Task: estimate the r2SCAN result for a Ga atom (bonded to 4 O; 3.62 Å from the defect) at an O vacancy holding one H (charge -1; as H on metal; the missing O was bonded to 2 In, 1 Ga and 1 Zn; nearest metals In at 1.9 Å, Ga at 1.9 Å, Zn at 2.0 Å, In at 2.7 Å and Ga at 3.6 Å) in amorphous phase of InGaZnO₄ (270 K/ps quench) (remark: such values missed their lab check; a learned potential made the glass; it may ionize in a larger cell; metals trap two of the electrons, and in HSE06 such forms are almost never as stable as charge +1).
Answer: ⁷¹Ga quadrupole coupling constant (C_Q) 24.3 MHz and asymmetry ηQ of the quadrupole coupling tensor 0.10